{"formula": "Y2RuAgC", "sg": "P4/mmm", "xc": "optB88-vdW", "density of states within about 0.4 eV of the Fermi level [states/eV per atom]": 0.462}
{"formula": "AlB2-type YB2", "xc": "vdW-DF-cx", "density of states within about 0.4 eV of the Fermi level [states/eV per atom]": 0.351}
{"formula": "NiAs-type AlP", "sg": "P63/mmc", "xc": "HSE", "remark": "doubtful", "density of states within about 0.4 eV of the Fermi level [states/eV per atom]": 0.134}
{"formula": "Sr2Cu4GeAs3", "sg": "C222", "case": "Ca_{Sr}, 1 in 6", "xc": "HISS", "density of states within about 0.4 eV of the Fermi level [states/eV per atom]": 0.234}
{"formula": "TiIr2Al8", "sg": "Immm", "xc": "BEEF-vdW", "remark": "doubtful: the average over energy may be far from the value at the Fermi level itself, and can even change the other way", "density of states within about 0.4 eV of the Fermi level [states/eV per atom]": 0.354}
{"formula": "Mg2La3Ag", "sg": "P4/mmm", "xc": "r2SCAN+SOC", "density of states within about 0.4 eV of the Fermi level [states/eV per atom]": 0.988}
{"formula": "Pt2CuIn4", "sg": "R-3m", "xc": "r²SCAN", "density of states within about 0.4 eV of the Fermi level [states/eV per atom]": 0.423}
{"formula": "Zr7In", "sg": "Fm-3m", "xc": "OFR2", "density of states within about 0.4 eV of the Fermi level [states/eV per atom]": 1.386}
{"formula": "Ti2PtAl3", "sg": "P63/mmc", "xc": "r²SCAN", "density of states within about 0.4 eV of the Fermi level [states/eV per atom]": 0.528, "spin polarisation near the Fermi level [%]": -16.62, "largest spin moment on one atom [μB]": 1.049}
{"formula": "ordered Hf0.6Zr0.4Se1.2Te0.8", "sg": "P3m1", "case": "Sn_{Zr} (site 1 of 2), 1 in 6", "xc": "TASK", "density of states within about 0.4 eV of the Fermi level [states/eV per atom]": 0.137}
{"formula": "LaAl2Si2", "sg": "P-3m1", "case": "V_{La} (q = 0), 45-atom cell", "xc": "r²SCAN", "density of states within about 0.4 eV of the Fermi level [states/eV per atom]": 0.281}
{"formula": "Cu2NiSn", "sg": "P4/nmm", "xc": "r²SCAN", "density of states within about 0.4 eV of the Fermi level [states/eV per atom]": 0.428}
{"formula": "TiNb2TaC4", "sg": "P4/mmm", "case": "V_{C} (q = 0) (next to 2 Nb, 2 Ta and 2 Ti), 32-atom cell", "xc": "HSEsol", "density of states within about 0.4 eV of the Fermi level [states/eV per atom]": 0.270}
{"formula": "orthorhombic MnNiGe", "sg": "Pnma", "xc": "GGA-PBEsol", "density of states within about 0.4 eV of the Fermi level [states/eV per atom]": 0.515, "spin polarisation near the Fermi level [%]": -40.32, "largest spin moment on one atom [μB]": 2.878}
{"formula": "Zr3V3C", "sg": "Fd-3m", "case": "Si_{C}, 1 in 4", "xc": "r²SCAN", "density of states within about 0.4 eV of the Fermi level [states/eV per atom]": 1.225}
{"formula": "ZrTi5C6", "sg": "P-3m1", "case": "V_{Ti} (q = 0) (site 2 of 3), 48-atom cell", "xc": "HSE", "remark": "doubtful: the cell's symmetry or starting geometry may have kept it from a lower structure", "density of states within about 0.4 eV of the Fermi level [states/eV per atom]": 0.182}
{"formula": "ScPdNiGa", "sg": "F-43m", "case": "Ta_{Sc}, 1 in 8", "xc": "r²SCAN", "density of states within about 0.4 eV of the Fermi level [states/eV per atom]": 0.565}
{"formula": "RuIrO4", "sg": "I41md", "xc": "vdW-DF2", "density of states within about 0.4 eV of the Fermi level [states/eV per atom]": 0.481}
{"formula": "Ba2Pt6GeAs", "sg": "R-3m", "case": "P_{As}, 1 in 4", "xc": "r²SCAN", "density of states within about 0.4 eV of the Fermi level [states/eV per atom]": 0.364}
{"formula": "ordered SrMg2Sn0.5Ge1.5", "sg": "P-4m2", "case": "V_{Mg} (q = 0) (site 3 of 3), 30-atom cell", "xc": "r2SCAN+SOC", "density of states within about 0.4 eV of the Fermi level [states/eV per atom]": 0.296}
{"formula": "ScTa2Al4", "sg": "I4/mmm", "case": "Ti_{Ta}, 1 in 8", "xc": "GGA-PBEsol", "density of states within about 0.4 eV of the Fermi level [states/eV per atom]": 0.526}
{"formula": "Cu2PdGeSe4", "sg": "I-42m", "case": "As_{Se}, 1 in 16", "xc": "WC", "density of states within about 0.4 eV of the Fermi level [states/eV per atom]": 0.537}
{"formula": "ZrTi2N4", "sg": "Cmcm", "case": "Sb_{Ti}, 12.5% Sb", "xc": "HSE12s", "density of states within about 0.4 eV of the Fermi level [states/eV per atom]": 0.057}
{"formula": "ordered TaSi0.5Ge0.5", "sg": "Pmm2", "xc": "WC", "density of states within about 0.4 eV of the Fermi level [states/eV per atom]": 0.401}